Simulation summary

| crystal | space group | system | functional | result |
|---|---|---|---|---|
| tetragonal CuHf2Bi3 | P-4m2 | - | PBEsol | mean density of states in a window of roughly ±0.2 eV centred on EF 0.617 states/eV per atom; modulus of rigidity (Hill average) 43.92 GPa; isotropic Young's modulus in the Voigt–Reuss–Hill (VRH) scheme 113.6 GPa; elastic tensor component C11 131.1 GPa; elastic tensor component C12 79.15 GPa; elastic tensor component C13 62.59 GPa |
| orthorhombic BaSnZnSb2 | Cmc21 | at 1 GPa | r2SCAN+SOC | mean density of states in a window of roughly ±0.2 eV centred on EF 0.094 states/eV per atom |